First-principles data

According to ωB97M-V/SMD//B3LYP-D4, NH<sub>4</sub>⁺-assisted cleavage by F⁻ of the Si–O bond in a SiF<sub>3</sub>-OSiH<sub>3</sub> cluster representing SiO<sub>2</sub> in water (3 additional explicit water molecules, 1 M preassociated etchant, associative pathway) (remark: this method missed its lab check) has a gas-phase electronic energy term in the Gibbs free energy barrier ΔG‡ at 25 °C of 158.9 kJ mol⁻¹, an implicit solvation term in ΔG‡ (25 °C) of -125.1 kJ mol⁻¹, a ΔZPE term of the free-energy barrier ΔG‡ at 25 °C of -6.3 kJ mol⁻¹, a finite-temperature enthalpy correction to the Gibbs free energy barrier (without ZPVE) at 25 °C of -8.1 kJ mol⁻¹ and an entropic contribution (−TΔS‡) to the Gibbs free energy of activation at 25 °C of 17.0 kJ mol⁻¹.
At the DFT-r2SCAN level, platinum substituting for silicon (Pt<sub>Si</sub>) in 4H-SiC [P6<sub>3</sub>mc, no. 186] (hexagonal Si site, spin moment 3 μB in charge state -1 and 2 μB in charge state -2) (remark: such energies were too low in their lab check) shows a vertical transition energy for radiative electron capture, initial charge state -1 of 0.06 eV, an E<sub>opt</sub> (vertical), electron photoionization to the conduction band from charge -2 of 0.53 eV, a vertical luminescence energy for valence-band hole capture, initial defect charge -2 of 2.08 eV and a Franck-Condon photoionization energy for hole release from charge -1 of 2.55 eV.
At the ωB97X-D3(BJ) level, gaseous SO2I2⁻ (doublet, anion of: diiododioxosulfur) shows a Hirshfeld charge on S of 0.35 e, a net charge on each O atom from Hirshfeld population analysis of -0.33 e, a net charge on each I atom from Hirshfeld population analysis of -0.34 e, a Hirshfeld spin population on the S atom of 0.15, a Hirshfeld N<sub>α</sub> − N<sub>β</sub> for each O atom of 0.01 and a Hirshfeld N<sub>α</sub> − N<sub>β</sub> for each I atom of 0.42.
According to DFT-HSE06, a magnesium-site vacancy (V<sub>Mg</sub>) in cubic MgO [Fm-3m, no. 225] (global-minimum configuration found for each charge state) (remark: the supercell may bias an open shell's anisotropy; not checked against measurements) has a defect level E(-1/-2) − E<sub>v</sub>, hydrostatic strain with ΔV/V₀ = -1.5% of 1.079 eV, a defect level E(-1/-2) − E<sub>v</sub>, hydrostatic strain with ΔV/V₀ = +1.5% of 1.027 eV, a (-1/-2) transition level above the valence band maximum under -2% biaxial (001) in-plane strain, for the lowest-energy orientation of 1.067 eV, a (-1/-2) transition level above the valence band maximum under +2% biaxial (001) in-plane strain, for the lowest-energy orientation of 1.002 eV, an ε(-1/-2) − E<sub>VBM</sub> for the lowest-energy orientation under [110] uniaxial stress at -1% strain of 1.039 eV and an ε(-1/-2) − E<sub>VBM</sub> for the lowest-energy orientation under [110] uniaxial stress at +1% strain of 1.004 eV.
According to HSE06 on r²SCAN+rVV10 geometries, polar orthorhombic (Pca21) ZrO2 with Al on 3.12% of the cation sites, Gd on 3.12% of the cation sites and compensating vacancies on 1.56% of the O sites (stress-free, one quasi-random Zr30AlGdO63 cell, uniform polarization reversal through the tetragonal structure) (remark: not checked against measurements) has a ferroelectric switching barrier of 21.9 meV per formula unit.
At the ωB97M-V with measured sublimation enthalpies level, the reaction Ru(PhEt)(chd)(g) + 14 HCOOH(g) → Ru(s) + 28 CO(g) + 23 H2(g) (PhEt: ethylbenzene, chd: 1,3-cyclohexadiene) (remark: this method missed its lab check) shows a reaction enthalpy ΔH at T = 298 K of 21.80 eV.
At the ωB97M-V//r²SCAN+rVV10 level, the reaction Mg* + THF(g) → Mg(THF)* at a top Mg atom (originally bonded to 5 Cl) on (10-14) MgCl<sub>2</sub> surface (periodic surface cell, 1.56 nm² in area) (remark: not checked against measurements) shows an energy change on ligand uptake of -1.23 eV.
At the rev-vdW-DF2//r²SCAN+rVV10 level, tris(tert-butoxy)(hydroxy)silane adsorbed on clean (110) facet of Mo (1.12 nm² of surface per supercell) (remark: this method missed its lab check on desorption; crowded by its periodic images; the adsorbed molecule has a nearly broken bond) shows a molecular adsorption energy (negative if bound) of -1.59 eV.
At the HSE06 on r²SCAN geometries level, an O atom (neighbours Zn at 2.04 Å (which has 4 O), In at 2.11 Å (4 O), In at 2.16 Å (5 O), In at 2.22 Å (6 O); 3.15 Å from the defect) at an O vacancy (charge +1; the missing O was bonded to 1 In and 2 Ga; nearest metals Ga at 2.2 Å, In at 2.3 Å, Ga at 2.9 Å, In at 2.9 Å and Zn at 3.6 Å) in amorphous InGaZnO<sub>4</sub> (remark: not checked against measurements; a learned potential made the glass; this form is never the stable one in HSE06) shows an oxygen-17 isotropic hyperfine coupling (HFC) of -45.5 MHz, a principal ¹⁷O HFCC (smallest in magnitude) of -34.7 MHz, a ¹⁷O hyperfine principal value (intermediate in magnitude) of -34.9 MHz and a largest-magnitude ¹⁷O A-tensor principal component of -67.0 MHz.
According to B2GP-PLYP-D3(BJ)//ωB97X-D3(BJ), the gas-phase EI fragmentation Te(OH) + e⁻ → [OH]⁺ + Te + 2e⁻ (remark: not checked against measurements) has a thermochemical threshold E<sub>th</sub>(0 K) of 15.50 eV.
At the r²SCAN ΔSCF on r²SCAN+rVV10 geometries level, a surface Si atom (bonded to 3 Si, and to N of the adsorbate; 0.4 Å below the adsorbate-free surface's top heavy atom) beside intact adsorbed HNEtMe on clean Si(100)-p(2×2) with buckled dimers (adsorbed at a surface density of 0.85 × 10¹⁴ per cm²) shows a Si 2p3/2 core ionization energy (relative to the vacuum level of the surface with no adsorbate, calibrated using one experimental peak) of 104.94 eV, a ΔBE(Si 2p3/2) vs. the substrate peak of 0.70 eV, a Si 2p3/2 XPS shift due to initial-state effects, measured from the substrate's own peak of 0.57 eV and a screening component of the substrate-referenced silicon 2p3/2 binding-energy shift of 0.13 eV.
At the transition-state theory with Eckart tunneling on r²SCAN-D4//ωB97X-D3(BJ) level, the gas-phase formation of Rh(SiH<sub>3</sub>)(CO)<sub>2</sub> and HCl from RhCl(CO)<sub>2</sub> and SiH<sub>4</sub> by silylation (remark: not checked against measurements) shows a log10 of the high-pressure-limit rate constant (cm³ molecule⁻¹ s⁻¹) at 100 °C of -14.4, a log10 of the high-pressure-limit rate constant (cm³ molecule⁻¹ s⁻¹) at 200 °C of -13.7, a log10 of the high-pressure-limit rate constant (cm³ molecule⁻¹ s⁻¹) at 300 °C of -13.5 and a log10 of the high-pressure-limit rate constant (cm³ molecule⁻¹ s⁻¹) at 400 °C of -13.3.